Computed values

Within r2SCAN molecular dynamics, the recoil ejection of CuI from the surface of I-modified Cu(111) (6.1 I nm⁻² added to the bare surface) (single trajectory, E$_{recoil}$ = 5.973 eV, whole-group kick of CuI (shared ligands counted) outward along the surface normal, 9 Cu-Cu + 2 I-Cu anchoring bonds, Cu depth 2.22 Å below the highest atom, 0.66 nm² cell at 0 K) is found to have an instantaneous restoring force experienced by the CuI moiety at time 187.26 fs of 0.57 eV/Å, an instantaneous restoring force experienced by the CuI moiety at time 229.11 fs of 0.49 eV/Å, an instantaneous restoring force experienced by the CuI moiety at time 264.98 fs of 0.58 eV/Å, an instantaneous restoring force experienced by the CuI moiety at time 312.81 fs of 0.78 eV/Å, an instantaneous restoring force experienced by the CuI moiety at time 366.62 fs of 0.81 eV/Å and an instantaneous restoring force experienced by the CuI moiety at time 438.37 fs of 0.57 eV/Å.